r2SCAN gives the interface between Y5Sn3 and GaN(000-1) an interface energy of 0.61 J/m^2. r²SCAN with HSE06 band edges predicts that the interface between TaIr and diamond(100) (remark: this method failed its lab check) has an n-type SBH of 4.10 eV and a p-type SBH of 1.19 eV.